First-principles data

## bare Ru(0001) surface, bis(ethylcyclopentadienyl)ruthenium adsorbed on a full inhibitor layer of trichloro(propyl)silane (bound by Si(nPr)Cl3 → SiC3H7Cl* + 2 Cl*; 1.3 per nm²), 1.57 nm² of surface per supercell
r2SCAN+rVV10 results
shortest distance from the molecule's C to the surface's Ru: 2.35 Å
precursor Ru height above the top non-hydrogen atom of the undisturbed layer: -1.5 Å
sum of the Bader net atomic charges over the adsorbed molecule: 0.05 e